DFT results

NbWCo10 in P312 by PBEsol => formation enthalpy 0.02 eV atom⁻¹
CaPdAuGa2 in I-4m2, at 2.5 GPa by PBEsol => density of states within about 0.2 eV of the Fermi energy 0.479 states/eV per atom
WCo2Ni in P4/mmm, -1.2% uniaxial strain along [001] by PBEsol => average Fermi velocity 2.374 10⁵ m/s, strain energy per atom 1.406 meV/atom, uniaxial tensile stress (negative in compression) -3.170 GPa
neptunium trihydride in P-3m1, +2.4% biaxial strain in the (0001) plane by PBEsol (remark: doubtful) => strain energy per atom 7.018 meV/atom
Be5STe4 in Imm2 by GW (G₀W₀@r²SCAN) => calculated band gap 2.64 eV
GeH3BCl5PSi in P21/m, at 1 GPa by r²SCAN+D3(BJ) => length of lattice vector a 7.942 Å, unit-cell edge length b 6.605 Å, cell parameter along the c axis 9.888 Å, ρ_calc 2.082 g/cm³, mean NN distance 1.772 Å
Ca3HfTiO7 in I4mm, at 4 GPa by PBEsol => mean atomic volume 12.5 Å^3/atom
ordered Mg5N2Se0.5S1.5 in P1 by PBEsol => calculated minimum direct band gap 1.291 eV
C10H24Cu2N4O8 in P-1, at 2 GPa by HSE06+D3(BJ) (remark: not the ground state) => magnetic moment 0.04 Bohr magnetons per atom
Mn3Pt4Ni4 in Immm by PBEsol (remark: not the ground state) => magnetic moment 1.05 Bohr magnetons per atom
Fe4Ir2GaSn in P-4m2 by PBEsol => polycrystalline transverse sound velocity 2.093 km/s, Debye temperature from elastic constants 296.9 K
NaInSbH in P63mc by PET-MAD-S 1.6 (machine-learned potential) => mean atomic volume 24.6 Å^3/atom
SrZn3Ga in I4mm, +1.5% biaxial strain in the (110) plane by v2-sregTM => calculated band gap 0.00 eV
HoSb2O4Cl in P4/mmm by HSE06 => average electron effective mass 0.28 mₑ
W3MoO12 in Pmm2, -1% biaxial strain in the (010) plane by PBEsol => strain energy per atom 2.424 meV/atom, average of the two in-plane principal stresses (tension taken as positive) -2.575 GPa
Pb2GeS3 in Amm2 by HSE06 => calculated band gap 1.44 eV
Co4Au in I4/m, spins alternating (001) planes by HSE06 => density of states within about 0.4 eV of the Fermi energy 0.354 states/eV per atom, max. atomic spin moment m_s 1.839 Bohr magnetons
Cr3Sn in Pm-3n by RPA@r²SCAN => formation enthalpy 0.14 eV atom⁻¹
SiPtGe in Pnma by r²SCAN => density of states within about 0.4 eV of the Fermi energy 0.395 states/eV per atom
Hf2Ge in I4/mcm, +1.5% uniaxial strain along [001] by rMS-RPBEl (remark: doubtful) => density of states within about 0.2 eV of the Fermi energy 0.402 states/eV per atom
TiPt7 in Fm-3m by r²SCAN-L => density of states within about 0.2 eV of the Fermi energy 1.075 states/eV per atom
Ru2RhAgAl6 in Amm2 by r²SCAN => ρ_calc 6.774 g/cm³, mean NN distance 2.570 Å, length of lattice vector a 4.421 Å, unit-cell edge length b 4.423 Å, cell parameter along the c axis 14.41 Å, Rh-site bond length averaged over the 14 nearest neighbours 2.837 Å
Pt2Tl3 in P-3m1 by AM05 => density of states within about 0.2 eV of the Fermi energy 0.215 states/eV per atom, Hill-averaged shear modulus G_H 26.04 GPa, modulus of elasticity (Hill average) 71.69 GPa, second-order elastic constant C11 116.0 GPa, second-order elastic constant C12 81.21 GPa, second-order elastic constant C13 77.04 GPa
In2B2NAs3 in Amm2, at 9 GPa by PBEsol => mean atomic volume 15.6 Å^3/atom
TaAg6Al5 in Cmmm by MACE-MPA-0 (machine-learned potential) => mean atomic volume 17.1 Å^3/atom
KAlSe2 in I4/mcm by HSE06+BSE => R(589 nm) 17.42 %, index of refraction at 589 nm 2.433
Rb2FeF5 in P4/mmm, +3% uniaxial strain along [001], other dimensions held by r²SCAN (remark: doubtful: two programs disagree under PBEsol) => calculated band gap 2.24 eV
Na2CuAsO4 in P1, on the lattice of Ag2CuAsO4 by PBEsol => calculated band gap 0.49 eV
ReFeRhGe in F-43m by HISS (remark: doubtful; without LO-TO splitting) => highest Γ-point phonon frequency 207 cm-1
sulfur dioxide in P42/mnm by r²SCAN => calculated band gap 0.00 eV
Mn2Cr3AlS8 in R-3m by PBEsol => max. atomic spin moment m_s 3.897 Bohr magnetons
SrNi3O4 in Cmmm by MACE-MPA-0 (machine-learned potential) => mean atomic volume 14.6 Å^3/atom